Calculated properties

crystal	space group	theory	remark	result
intermetallic SrRhZn₁₁	C2/m	r2SCAN meta-GGA	metallic, and in good metals electrons carry most of the heat	K/G 2.52; longitudinal acoustic velocity 4.16 km/s; transverse sound velocity 2.12 km/s; mean sound speed 2.38 km/s; Debye temperature θ_D 282 K; minimum lattice contribution to the thermal conductivity 0.74 W m-1 K-1
K₃PbPu₃S₈ (potassium lead plutonium sulfide)	R-3m	r2SCAN+rVV10	-	plasma frequency 0.33 eV; rms Fermi velocity ⟨v_F²⟩^(1/2) 0.33 ×10⁵ m/s; λ × ρ_0 187 ×10⁻¹⁶ Ω m²; minimum plasma energy ħω_p 0.02 eV; maximum plasma energy ħω_p 0.40 eV; ρ × λ (best axis) 125 ×10⁻¹⁶ Ω m²